compound & case & method & remark & ¹¹⁵In nuclear quadrupole coupling constant (C_Q) [MHz] & η$_{Q}$ \\
\hline
amorphous InGaZnO4 of low density (5.24 g/cm³) & In atom (with a share of the trapped electrons; neighbours O at 2.13, 2.22 and 2.32 Å; nearest metal Zn at 2.65 Å; 1.7 Å from the defect) at an O vacancy (charge 0; the missing O was bonded to 1 In and 2 Zn; nearest metals In at 1.7 Å, Zn at 1.7 Å, Zn at 2.9 Å, Ga at 3.1 Å and Ga at 3.3 Å) & r2SCAN & such values missed their lab check, which had only other elements; a learned potential made the glass; the sign means little, as η is near 1 & -435 & 0.96 \\